Crystal  Symmetry  Case  Theory  Remark  Result  expt.
Nd2O2Te  #164  -  MACE-MPA-0 (machine-learned potential)  -  lowest optical-branch frequency at the BZ center (negative for an imaginary mode) 83.26 cm⁻¹  -
B4N3P  #187  -  PBE+D3(BJ)  -  lowest optical-branch frequency at the BZ center (negative for an imaginary mode) -494.5 cm⁻¹  -
ScTaNb2Mn2  #44  -  PBEsol  -  formation energy from the elements -0.03 eV atom⁻¹  -
ordered Ge0.3Si0.7  #8  +2.4% axial strain along [100] at fixed cross-section  HSE06@PBE  -  calculated band gap 1.01 eV  Ge0.3Si0.7 (alloy, amorphous): optical gap 1.5 eV (film, hydrogenated (a-Si1-xGex:H))
CaHgCl4  -  sheet  HSE06@PBE  -  E_vac − E_CBM 4.81 eV  -
GaBSb2  P-4m2  -  PBEsol  -  compression modulus 72 GPa  -
SnZnO2  R-3m  at 12 GPa  PBEsol  -  electronic DOS in a window of about ±0.2 eV centered on the Fermi energy 0.146 states/eV per atom  -
Ge3Si13  Cm  -0.8% biaxial strain in the (001) plane  GLLB-SC  -  hole effective mass mh* harmonically averaged over directions 0.217 m0  -
SnPtS4  P-3m1  +2% biaxial strain in the (0001) plane, other dimensions held  GW (G0W0 from PBE)  -  calculated minimum direct energy gap 1.904 eV  -
cubic BaZrO3  Pm-3m  +1.5% biaxial strain in the (001) plane  PBEsol  -  lowest optical-branch frequency at the BZ center (negative for an imaginary mode) 71.61 cm⁻¹; average ε∞ 4.939  unstrained BaZrO3 (Pm-3m): electronic permittivity 4
ordered CuIn0.5Al0.5O2  #187  uniaxial [0001] strain of +1%  PBEsol  -  atomic volume 11.8 Å³/atom  -
Al3PAs2  #44  -  PBE  -  calculated band gap 1.47 eV  -
B2NP  Pmm2  at 1 GPa  PBE+D3(BJ)  -  atomic volume 11.6 Å³/atom  -
GaAl2  #164  (0001)-plane biaxial strain: -1.2%  BLYP  doubtful: the k-mesh, or the interpolation on it, may be too coarse  atomic volume 18.4 Å³/atom  -
Zn3SeTe2  #156  -  PBEsol  -  conduction-band effective mass 0.09 m0  -
In2GaP2As  Imm2  +0.75% biaxial strain in the (001) plane  PET-MAD-S 1.6+D3(BJ) (machine-learned potential)  -  strain energy 0.766 meV/atom; mean in-plane stress σ∥ (positive = tensile) 0.665 GPa  -